Computed values

HSE06 predicts that PtZn<sub>5</sub>V<sub>2</sub> in C222 has a DOS near E<sub>F</sub> (about ±0.2 eV) of 0.312 states/eV per atom, a degree of spin polarisation around E<sub>F</sub> of 8.54 % and a maximum site-projected spin moment of 2.252 μB.

PBEsol predicts that MgBa<sub>3</sub>O in Pm-3m has a DOS near E<sub>F</sub> (about ±0.2 eV) of 1.016 states/eV per atom, a G<sub>Hill</sub> of 13.06 GPa, a Hill Young's modulus E<sub>H</sub> of 34.19 GPa, an elastic tensor component C<sub>11</sub> of 39.03 GPa, an elastic tensor component C<sub>12</sub> of 25.27 GPa and an elastic tensor component C<sub>44</sub> of 20.02 GPa.

LDA gives MnCo2Ga3 in P4/mmm (-1.2% biaxial strain in the (110) plane) a DOS near E<sub>F</sub> (about ±0.2 eV) of 0.468 states/eV per atom, a degree of spin polarisation around E<sub>F</sub> of -10.68 % and a maximum site-projected spin moment of 2.340 μB.

optB88-vdW+U predicts that CoFeBaP<sub>2</sub> in I-4m2 has a DOS near E<sub>F</sub> (about ±0.2 eV) of 0.464 states/eV per atom.

r²SCAN predicts that Ga<sub>2</sub>Zn<sub>2</sub>ScY in P-3m1 has a DOS near E<sub>F</sub> (about ±0.2 eV) of 0.456 states/eV per atom, a direction-averaged Drude plasma frequency of 3.968 eV, a ħω_p,ab of 4.581 eV, a bare c-axis plasma frequency ω<sub>p</sub>,c of 2.294 eV, a ⟨ρλ⟩ (orientational average) of 17.63 10⁻¹⁶ Ω m² and an ab-plane ρ × λ of 14.29 10⁻¹⁶ Ω m².

r2SCAN+D3(BJ)+SOC gives NbSn2 in I4/mcm a DOS near E<sub>F</sub> (about ±0.2 eV) of 0.579 states/eV per atom.

LDA predicts that In<sub>2</sub>AuCu<sub>2</sub> in P3m1 has a DOS near E<sub>F</sub> (about ±0.2 eV) of 0.260 states/eV per atom.

LDA predicts that Al<sub>4</sub>PdLaGe<sub>2</sub> in R-3m has a DOS near E<sub>F</sub> (about ±0.2 eV) of 0.251 states/eV per atom.

HISS+SOC gives TaZr<sub>3</sub>N in Pm-3m a DOS near E<sub>F</sub> (about ±0.2 eV) of 0.448 states/eV per atom.

PBEsol predicts that Sn<sub>2</sub>Ir<sub>2</sub>Mg in P-3m1 has a DOS near E<sub>F</sub> (about ±0.2 eV) of 0.403 states/eV per atom, a G<sub>Hill</sub> of 58.41 GPa, a Hill Young's modulus E<sub>H</sub> of 153.8 GPa, an elastic tensor component C<sub>11</sub> of 199.4 GPa, an elastic tensor component C<sub>12</sub> of 99.30 GPa and an elastic tensor component C<sub>13</sub> of 94.66 GPa.

TM gives Au<sub>2</sub>HfSc<sub>2</sub> in P-3m1 a DOS near E<sub>F</sub> (about ±0.2 eV) of 0.996 states/eV per atom.

OFR2 predicts that Al<sub>2</sub>AuBaGe in I4mm has a DOS near E<sub>F</sub> (about ±0.2 eV) of 0.296 states/eV per atom.

SG4 gives Sc<sub>3</sub>B<sub>4</sub> in Immm a DOS near E<sub>F</sub> (about ±0.2 eV) of 0.562 states/eV per atom.

HSE06 gives RbAgAlF6 in C2 (on the lattice of RbAgGaF6) (remark: doubtful: the average over energy may be far from the value at the Fermi level itself, and can even change the other way) a DOS near E<sub>F</sub> (about ±0.2 eV) of 0.550 states/eV per atom.

HSE06 gives NbTiSiC in P-6m2 (same cell size and shape as TiNbGaC) a DOS near E<sub>F</sub> (about ±0.2 eV) of 0.373 states/eV per atom.

HSE06 gives SnCuPd<sub>2</sub> in I4/mmm ((010) in-plane biaxial strain of -3%) a DOS near E<sub>F</sub> (about ±0.2 eV) of 0.268 states/eV per atom, a ⟨v<sub>F</sub>⟩ of 11.18 10⁵ m/s and a ⟨σ<sub>∥</sub>⟩ (tension positive) of -2.464 GPa.